Computed values

2H-WSe2 (space group P63/mmc), N on Se's site next to O on Se's site, 2H polytype, at the measured lattice, charge -1, C3v symmetry
functional: DFT-PBEsol
⟨d(N–W)⟩ over 3 W neighbors of the defect N: 2.018 Å
⟨d(O–W)⟩ over 3 W neighbors of the defect O: 2.088 Å

clean β2(2×4)-reconstructed GaAs(001), reaction PH2C(CH3)3(g) → PHC(CH3)3* + H* (dissociative adsorption) at the two atoms of one dimer (bare As and bare As), one of the top dimers, in-plane cell area 2.55 nm²
functional: transition-state theory on ωB97M-V//r2SCAN+rVV10
remark: r2SCAN+rVV10 missed its lab check on barriers; the adsorbed state is at another site
log10 of the rate coefficient in s⁻¹ for crossing the barrier out of the adsorbed state at 400 °C: -2.5
log10 of the rate coefficient in s⁻¹ for crossing the barrier out of the adsorbed state at 550 °C: 0.3
log10 of the rate coefficient in s⁻¹ for crossing the barrier out of the adsorbed state at 700 °C: 2.2

fivefold site on the (100) surface of ScF3, ligand transfer F* + AlCl(CH3)2 → CH3* + AlFCl(CH3), which hands CH3 to a top Sc atom (originally bonded to 5 F; already with 2 CH3 in place of as many F), 1.62 nm² surface cell
functional: rev-vdW-DF2//r2SCAN+rVV10
remark: r2SCAN+rVV10 missed its lab check on barriers; a lower path may exist
reaction barrier with respect to the adsorbed reactant: 2.46 eV
E_TS relative to the separated reactants: 0.42 eV

(101) face of alpha-cristobalite SiO2 with 2.4 O-bound trimethylsilyl groups and 2.4 OH groups per square nanometre, surface C atom (bonded to 3 H, and to C of the adsorbate; 2.0 Å above the adsorbate-free surface's top heavy atom) beside reacted NiCp2 (turned into C11H13Ni (with CH3 from the slab, on Si)), adsorbed at a surface density of 0.61 × 10¹⁴ per cm²
functional: r2SCAN ΔSCF on r2SCAN+rVV10 geometries
remark: its lab check passed, but had no case like this; one of several forms of this termination; other products may be lower
C 1s core-level binding energy (CLBE, from the surface's pre-adsorption vacuum level, aligned to one measured peak): 289.44 eV

a parallel bilayer of GaSe-type InS on ZrSe2 in AbC BccB stacking, sites lettered from the bottom, anions in capitals, strained to a common lattice
functional: HSE06 on r2SCAN+rVV10 geometries
remark: not checked against measurements
calculated bandgap: 1.30 eV

LiF(100) surface, ligand transfer F* + SOCl2 → Cl* + SOFCl, which hands Cl to a top Li atom (originally bonded to 5 F), 1.18 nm² surface cell
functional: transition-state theory on r2SCAN+rVV10
remark: this method missed its lab check on barriers; a lower path may exist
log10 of the gas-surface reaction rate per open site in s⁻¹ at 1 Torr and 150 °C, gas phase as the initial state: -9.0
log10 of the gas-surface reaction rate per open site in s⁻¹ at 1 Torr and 250 °C, gas phase as the initial state: -7.2
log10 of the gas-surface reaction rate per open site in s⁻¹ at 1 Torr and 350 °C, gas phase as the initial state: -5.9
log10 of the unimolecular rate constant in s⁻¹ at 150 °C, adsorbed state to transition state: -1.9
log10 of the unimolecular rate constant in s⁻¹ at 250 °C, adsorbed state to transition state: 0.8
log10 of the unimolecular rate constant in s⁻¹ at 350 °C, adsorbed state to transition state: 2.6

decomposition of surface-bound BHCl to surface-bound BCl and hydrogen adatom on Rh(100)
functional: RPBE//rev-vdW-DF2
remark: not checked against measurements
energy of reaction with all species adsorbed separately: -1.08 eV

GaN, gallium vacancy adjacent to beryllium at the gallium position (V(Ga)–Be(Ga)), charge -1, spin 3/2, about C1 symmetry, nucleus: N with 1 Be at 1.76 Å and 2 Ga at 1.93 Å, with the most spin
functional: DFT-HSE06
isotropic hyperfine parameter A_iso of ¹⁴N: 10.3 MHz
nitrogen-14 anisotropic hyperfine parameter (A∥ − a)/2: 13.0 MHz
¹⁴N nuclear quadrupole coupling constant: 4.46 MHz
η_Q: 0.29
N↑ − N↓ in the atom's Voronoi cell: 0.866 electrons
s-orbital spin population in the atom's PAW sphere: 0.022 electrons

hexagonal La2O3 (space group P-3m1), interstitial oxygen adjacent to aluminum at the lanthanum position (O(i)–Al(La)), charge +1, spin 1/2, about C1 symmetry, nucleus: Al with 4 O at 1.80 to 1.84 Å, part of the defect, 2.33 Å from the atom with the most spin
functional: DFT-HSE06
remark: the isotropic part lacks core polarization
aluminum-27 A-tensor principal value closest to zero: -9.80 MHz
²⁷Al principal hyperfine constant A_ii (middle in magnitude): -11.1 MHz
principal ²⁷Al hyperfine coupling of largest magnitude: -11.5 MHz

dissociation of adsorbed SiClI3 into adsorbed SiClI2 and I on Mo/Si-terminated tetragonal MoSi2(110)
functional: harmonic transition-state theory on rev-vdW-DF2
remark: this method missed its lab check on barriers; the barrier may be too low, as DFT didn't follow the whole path
log10 k_fwd (s⁻¹) at 200 °C: 9.1
log10 k_fwd (s⁻¹) at 300 °C: 9.7
log10 k_fwd (s⁻¹) at 400 °C: 10.1
log10 of the reverse reaction rate per site in s⁻¹ at unit coverages and 300 °C: 2.3
reactive sticking coefficient at 300 °C (log10): 0.0

Re_2 cluster on the clean AlN(10-10) surface, no chemical reaction with the support
functional: DFT-PBEsol
remark: the same calculation in r2SCAN+rVV10 missed its lab check
flat-lying to heaped or upright conversion energy: 1.44 eV

Al7BN8 (space group Cm), platinum at the aluminum position (Pt(Al)), alloy with ordered site occupancy, 4b crystallographic site with 4 adjacent nitrogen atoms, 1.90 Å away on average
functional: DFT-r2SCAN
remark: this charge state isn't settled
net atomic charge of Pt from Bader analysis, defect charge state +3: 1.10 e

amorphous In-Ga-Zn oxide (In:Ga:Zn = 1:2:1), O atom (bonded to 1 In, 1 Ga and 1 Zn at 1.81 to 2.06 Å), defect-free, quenched sample 5
functional: DFT-r2SCAN
remark: such values missed their lab check; a learned potential made the glass
¹⁷O NMR quadrupolar coupling parameter C_Q: 5.26 MHz
asymmetry parameter η of the electric field gradient tensor: 0.86

F⁻ attack, with NH4⁺, on the Si-Si bond of Si(OH)F-Si in water, at an edge site of a ten-atom Si cluster capped with H that models a Si(100) surface, with 3 extra water molecules treated explicitly, 1 mol L⁻¹ preassembled etchant, via an associative pathway
functional: r2SCAN-D4/SMD//B3LYP-D4
remark: this method missed its lab check
G(reactant complex) − G(separated reactants) at 25 °C: 10.3 kJ mol⁻¹
ΔG of the first intermediate (adduct) vs. separated reactants at 25 °C: 3.7 kJ mol⁻¹
free energy of the second transition state (Si–Si bond breaking) with respect to the isolated reactants at 25 °C: 29.9 kJ mol⁻¹
ΔG of the second intermediate vs. separated reactants (bond broken, new group bound to the center, 25 °C): 17.4 kJ mol⁻¹
free energy of the third activated complex (H transfer) relative to the sum of the individual reactant free energies at 25 °C: 10.5 kJ mol⁻¹
ΔG(separated reactants → product complex) at 25 °C: -71.9 kJ mol⁻¹

an As vacancy near the interface of Al2O3 on Ga-terminated GaAs(001), 1.7 Å into the GaAs from interface 1, the upper cation-terminated (001) face of GaAs against Al2O3, at a site bonded to 4 Ga
functional: DFT-HSE06
remark: one site in one model; a metastable level; the defect moves or rebonds away from this site; includes a wider rearrangement of the stack; a lower state of another sort isn't counted; not converged with the cell's size; this method missed its lab check
vertical charge transition level above the GaAs VBM (charge 0 → +1): 0.56 eV
Franck-Condon relaxation energy in charge state +1 after the vertical transition from 0: 0.35 eV
offset ΔQ of the potential energy minima in the configuration coordinate diagram, +1/0: 4.3 amu^½ Å

a-InZnO (In:Zn = 5:1), In atom (with a share of the trapped electrons; neighbours O at 2.09, 2.12, 2.18 and 2.25 Å; nearest metal In at 2.94 Å; 1.93 Å from the defect) at an O vacancy with one H 2.8 Å away (charge -1; as H on metal; the missing O was bonded to 3 In; the metals nearest to the vacant site are In at 1.5 Å, In at 1.9 Å, In at 2.3 Å, In at 2.8 Å and In at 3.4 Å)
functional: DFT-r2SCAN
remark: not checked against measurements; a learned potential made the glass; metals trap two of the electrons, and in HSE06 such forms are almost never as stable as charge +1; without the cell's charged background, about 0.2 eV higher per unit of positive charge; with the core hole its sign may differ
initial-state In 1s core-level binding energy shift relative to the In average in the defect-free film: 0.27 eV
initial-state In 1s core-level shift (CLS) from the same atom's binding energy in the pristine structure: 0.41 eV

shorted capacitor of monoclinic (P21/c) Hf0.5Zr0.5O2 (001) between RuAl(110) electrodes, 8 cation planes thick, ordered alloy, clamped to the polar phase's lattice, twofold axis a along the polar phase's long axis, CsCl-type RuAl strained to fit the film, abrupt single-domain model, planes counted from an interface, mean of both sides
functional: r2SCAN+rVV10
remark: not checked against measurements
DOS at the Fermi level in cation layer 1: 0.072 per eV per cation
DOS at the Fermi level in cation layer 2: 0.0032 per eV per cation
DOS at the Fermi level in cation layer 3: 0.00022 per eV per cation
DOS at the Fermi level in cation layer 4: 9.7e-06 per eV per cation

monoclinic HfO2 (space group P21/c), S on O's site next to Zr on Hf's site, charge +1, spin 1/2, on the O site with 3 Hf at a mean 2.08 Å, about C1 symmetry, nucleus: S with 2 O at 2.35 to 2.58 Å, 3 Hf at 2.43 to 2.78 Å and 1 Zr at 2.89 Å, part of the defect and with the most spin
functional: DD-PBE0 on HSE06 geometries
remark: this charge is never the stable one
³³S nuclear quadrupole coupling constant: -32.2 MHz
N↑ − N↓ in the atom's Voronoi cell: 0.540 electrons

HfSiO4 (space group I41/amd), B on Si's site next to Y on Hf's site, charge -1, spin 1/2, about Cs symmetry, nucleus: O with 1 B at 1.48 Å, 1 Hf at 2.20 Å and 1 Y at 2.44 Å, with the most spin
functional: DFT-HSE06
remark: the sign means little, as η is near 1
nuclear quadrupole coupling constant of ¹⁷O: 8.98 MHz
η_Q: 0.90

diamond-cubic Ge (space group Fd-3m), Si on Ge's site next to a vacancy of Ge, net spin 2 μB at charge -2 and 1 μB at charge -3
functional: DFT-HSE06
remark: the spin is unsure; the pair isn't bound at some charges; depends on the cell's size
generalized coordinate change ΔQ, charge states -2/-3: 2.38 amu^½ Å
max. atomic displacement, -2/-3: 0.13 Å

TaN(110)/Pca2_1-Hf0.5Zr0.5O2(001)/TaN(110) heterostructure under short-circuit boundary conditions, film thickness 8 cation planes, ordered cation arrangement, misfit strain taken up by rock-salt TaN, sharp interfaces, no domain walls, P measured from cubic fluorite
functional: r2SCAN+rVV10
remark: not checked against measurements
internal electric field along the film normal (positive along the polarization): -4.5 MV/cm

amorphous Al2O3 on amorphous InGaZnO4, added S atom (bonded to 3 Ga at 2.24 to 2.59 Å and 1 Zn at 2.27 Å; 2.6 Å into the amorphous InGaZnO4 from the interface) at an O vacancy with added S (charge 0; 2.6 Å into the amorphous InGaZnO4 from the interface) in a stack
functional: DFT-HSE06
remark: one small model of the interface
IAO atomic charge of sulfur in the electronic ground state: -0.53 e

Zr (space group P6_3/mmc), vacancy-mediated migration of niobium, replacing zirconium, with a zirconium-site vacancy as its partner
functional: DFT-r2SCAN
remark: not checked against measurements
in-plane migration barrier, (001) plane: 0.74 eV
upper limit on the migration energy for diffusion in all three dimensions: 0.86 eV
energy of the highest solute–vacancy exchange transition state above the lowest-energy solute–vacancy pair: 0.74 eV
vacancy–solute binding energy, positive for attraction: 0.10 eV

vitreous TiSi2O6, one NO molecule, at one cell's bottleneck, in a ring of 3 Ti, 4 Si and 7 O atoms, centred 2.12 Å from the nearest atom of the undisturbed glass, closest contact O to O 2.47 Å
functional: r2SCAN+rVV10
remark: not checked against measurements; a learned potential made the glass; the search can miss sites where the gas takes an electron or reacts; the top is approximate, as no saddle converged
overall permeation barrier along the optimal minimum-energy path (MEP) through the glass, referenced to the isolated gas species: 0.77 eV
activation energy for diffusion, from the most stable site to the top of the easiest path through the glass: 1.27 eV
zero-point energy correction to the permeation barrier: 0.05 eV

amorphous In-Ga-Zn-O (In:Ga:Zn = 2:3:1), 11 non-hydroxyl O atoms (those within 4 Å of the defect) at interstitial H (charge +1; as a hydroxyl; nearest metals Ga at 2.4 Å, Ga at 2.5 Å, Ga at 2.6 Å, In at 2.8 Å and Zn at 2.8 Å)
functional: DFT-r2SCAN
remark: not checked against measurements; a learned potential made the glass; without the cell's charged background, about 0.2 eV higher per unit of positive charge
average initial-state O 1s core-level binding energy shift relative to the same atoms in the defect-free structure: 0.09 eV

amorphous Ga-Zn oxide (Ga:Zn = 5:1), Ga atom (neighbours O at 1.83, 1.86 and 2.02 Å; H at 1.95 Å; nearest metal Ga at 2.59 Å; 1.85 Å from the defect) with the most spin in its sphere at an O vacancy holding one H (charge 0; as H on metal; the missing O was bonded to 3 Ga; nearest metals Ga at 1.8 Å, Ga at 1.9 Å, Ga at 2.5 Å, Ga at 3.0 Å and Zn at 3.0 Å)
functional: HSE06 on r2SCAN geometries
remark: a learned potential made the glass; this form is never the stable one in HSE06
s-orbital spin population in the atom's PAW sphere: 0.083 electrons
p spin population ρ_p inside the atom's PAW sphere: 0.104 electrons
d-orbital spin population in the atom's PAW sphere: 0.014 electrons

a-GaZnO (Ga:Zn = 2:1), Zn atom (bonded to 5 O; 3.06 Å from the defect) at an O vacancy (charge 0; the missing O was bonded to 2 Ga and 1 Zn; nearest metals Ga at 1.4 Å, Ga at 1.5 Å, Zn at 2.1 Å, Zn at 3.1 Å and Ga at 3.1 Å)
functional: DFT-r2SCAN
remark: such values missed their lab check; a learned potential made the glass
⁶⁷Zn quadrupole coupling constant (C_Q): -8.2 MHz
asymmetry parameter η of the electric field gradient tensor: 0.61

zinc-blende Si0.5Ge0.5, germanium vacancy adjacent to carbon at the silicon position (V(Ge)–C(Si)), ordered alloy, total magnetic moment 1 μB for q = -1 and 0 μB for q = -2
functional: DFT-r2SCAN
remark: the same atoms are lower as another defect; such energies were too low in their lab check
vertical photoionisation energy for electron release from charge state -2: 0.24 eV
vertical luminescence energy for valence-band hole capture, initial defect charge -2: 0.53 eV

gaseous HfF4(C2H4), name: (ethylene)tetrafluorohafnium
functional: binary-encounter-Bethe (BEB) theory on G0W0 levels//ωB97X-D3(BJ)
remark: not checked against measurements
12 eV total electron ionisation (EI) cross-section: 0.00468 Å²
15 eV total electron ionisation (EI) cross-section: 0.320 Å²
20 eV total electron ionisation (EI) cross-section: 2.65 Å²
30 eV total electron ionisation (EI) cross-section: 6.84 Å²
50 eV total electron ionisation (EI) cross-section: 11.0 Å²
70 eV total electron ionisation (EI) cross-section: 12.7 Å²

Ta4N3 (space group I4/mmm), Au(i) diffusion, vacancy-ordered rock-salt structure
functional: RPBE on r2SCAN geometries
remark: not checked against measurements; a lower path may be missing
in-plane migration barrier, (001) plane: 4.00 eV
upper limit on the migration energy for diffusion in all three dimensions: 4.36 eV
dissolution energy of Au at the rate-limiting saddle point (reference: bulk gold): 9.89 eV

amorphous InGaZnO4 (cooled at 270 K/ps), O atom (bonded to 1 In, 1 Ga and 2 Zn; 3.79 Å from the defect) at interstitial H (charge -1; as a hydroxyl; nearest metals In at 2.4 Å, In at 2.6 Å, Zn at 2.6 Å, Zn at 2.8 Å and Ga at 2.9 Å)
functional: DFT-r2SCAN
remark: such values missed their lab check; a learned potential made the glass; it may ionize in a larger cell; metals trap two of the electrons, and in HSE06 such forms are almost never as stable as charge +1; includes a lasting rearrangement of the glass
¹⁷O NMR quadrupolar coupling parameter C_Q: 3.35 MHz
asymmetry parameter η of the electric field gradient tensor: 0.32

amorphous In-Ga-Zn-O (In:Ga:Zn = 5:1:3), O atom (neighbours Zn at 1.93 Å (which has 4 O), Zn at 1.97 Å (4 O), Zn at 1.98 Å (4 O), In at 2.40 Å (5 O); 3.06 Å from the defect) at an O vacancy (charge 0; the missing O was bonded to 3 In and 1 Zn; nearest metals Zn at 1.7 Å, In at 2.0 Å, In at 2.2 Å, In at 2.8 Å and Zn at 3.0 Å)
functional: r2SCAN with half a core hole
remark: such values missed their lab check; a learned potential made the glass; it may ionize in a larger cell
oxygen K-edge absorption threshold shift ΔE relative to the same atom in the absence of the defect: -0.51 eV
E_centroid(with defect) − E_centroid(without defect) for the same atom's O K-edge absorption: -0.08 eV